Calculated properties

[DFT-PBEsol] α-cristobalite SiO2(101) with 4.9 single silanols per nm², band of the symmetric C-H stretch of CH2 bonded to two C (one mode per cell) at the reacting site after the step Ru(chd)(CO)3 → Ru(chd)(CO)2* + CO (chd = 1,3-cyclohexadiene), 1.6 nm² cell (remark: such values missed their lab check in r2SCAN+rVV10; the product may have lower forms): harmonic wavenumber = 2937 cm-1
[DFT-r2SCAN] ferroelectric orthorhombic hafnia, interstitial oxygen paired with interstitial oxygen, charge +2, at a 3-fold site of O, C1 symmetry, local vibrational mode: the 2nd highest of 3, mainly a stretch of O-O (remark: its lab check passed, but had no case like this): harmonic wavenumber = 905 cm-1, harmonic wavenumber (¹⁸O in place of ¹⁶O at a nearby O and the O with the shortest nearest-neighbour distance of the defect's 3) = 880 cm-1, harmonic wavenumber (¹⁸O in place of ¹⁶O at an O 1.47 Å from the defect's O) = 881 cm-1
[rev-vdW-DF2] bare ruthenium (0001) substrate, band of the antisymmetric deformation of CH3 bonded to O (2 modes per cell) at the reacting site before the step OMe* → O* + CH3* (earlier: OMe is adsorbed alone), cell area 1.0 nm² (remark: such values missed their lab check in r2SCAN+rVV10): harmonic wavenumber (intensity-weighted mean) = 1420 cm-1
[r²SCAN+rVV10] bare molybdenum (110) substrate, band of the C-H stretch of CH bonded to two C and two Mo (4 modes per cell) at the reacting site before the step C5H5* + H* → CpH (earlier: CpH dissociates at a bond to H), cell area 1.1 nm² (remark: such values missed their lab check in r2SCAN+rVV10): harmonic wavenumber (intensity-weighted mean) = 3125 cm-1, anharmonic wavenumber (Morse estimate) = 2992 cm-1, harmonic wavenumber with D in place of H = 2305 cm-1
[r²SCAN+rVV10] clean (100) face of silicon with p(2×2)-ordered buckled dimers, band of the Si-Cl stretch of Cl bonded to Si (2 modes per cell) at the reacting site after the step HfCl3* → HfCl2* + Cl* (earlier: HfCl4 dissociates at its bond to Cl), cell area 1.2 nm² (remark: the product may have lower forms): harmonic wavenumber (intensity-weighted mean) = 532 cm-1
[PBEsol at r²SCAN's lattice] beta-Si3N4 [P63/m], Ge on Si's site next to Si on N's site, charge +2, Cs symmetry, local vibrational mode: the highest of 3, mainly a stretch of N-Si (remark: may lie within the host's longitudinal optical band): harmonic wavenumber = 1126 cm-1
[rev-vdW-DF2] bare iridium (111) substrate, band of the bend of IrH bonded to 9 Ir and Si (the higher in wavenumber of 2 such; one mode per cell) at the reacting site after the step SiH3* → SiH2* + H* (earlier: SiH4 dissociates at its bond to H), cell area 1.0 nm² (remark: such values missed their lab check in r2SCAN+rVV10; one H had left the Si atom beforehand, which the equation doesn't show; the product may have lower forms): harmonic wavenumber = 406 cm-1
[HSE06 at r²SCAN's lattice] hexagonal gallium nitride, scandium substitutional on gallium paired with interstitial nitrogen, charge +1, Cs symmetry, local vibrational mode: the highest of 2, mainly a stretch of N-N: harmonic wavenumber = 1614 cm-1
[r²SCAN+rVV10] bare rhodium (111) substrate, band of the rock of CH3 bonded to O (2 modes per cell) at the reacting site before the step OMe* → O* + CH3* (earlier: OMe is adsorbed alone), cell area 1.0 nm² (remark: such values missed their lab check in r2SCAN+rVV10): harmonic wavenumber (intensity-weighted mean) = 1153 cm-1, harmonic wavenumber with D in place of H = 898 cm-1
[DFT-PBEsol] amorphous InGaZnO4 with 6.9 OH per nm², band of the Ga-O stretch of O bonded to Al, Ga and In (mixed with the symmetric In-O stretch of O bonded to Al, Ga and In; one mode per cell) at the reacting site after the step O-H* + O-AlMe2* → (O)2AlMe* + CH4 (earlier: AlMe3 monomer binds at O-H and loses Me as CH4), 1.2 nm² cell (remark: such values missed their lab check in r2SCAN+rVV10; one small patch, and a learned potential made the glass; another conformer than in r2SCAN+rVV10; the product may have lower forms): harmonic wavenumber = 491 cm-1